First-principles data

| formula | system | method | remark | number of contacts per unit area between film O and electrode Co atoms [per nm²] | min. contact length (film O to electrode Co) [Å] | average O(film)–Co(electrode) contact distance [Å] | number of contacts per unit area between film K and electrode Co atoms [per nm²] | min. contact length (film K to electrode Co) [Å] | average K(film)–Co(electrode) contact distance [Å] |
|---|---|---|---|---|---|---|---|---|---|
| KNbO3(001) thin-film capacitor (polar tetragonal P4mm phase) with Co-terminated CoAl(001) electrodes at zero bias (short circuit) | 16 cation planes thick, ending in NbO2 below and KO above, CsCl-type CoAl strained to fit the film, abrupt single-domain model, polarized toward the top interface, reached by spontaneous reversal from the opposite polarity, at the interface that the polarization points toward | r2SCAN+rVV10 | not checked against measurements | 6.3 | 1.94 | 1.94 | 31.7 | 2.38 | 3.30 |